interstitial H in a stack of monoclinic HfO2(001) between TiN(111) electrodes, 2.8 Å inside the electrode from interface 1, 6.3×10¹³ per cm²
functional: PBEsol
remark: one site in one model; the oxide holds a little charge at the Fermi level; only its sign was checked against measurements
shift of the electron barrier (positive if the effective work function rises): 0.02 eV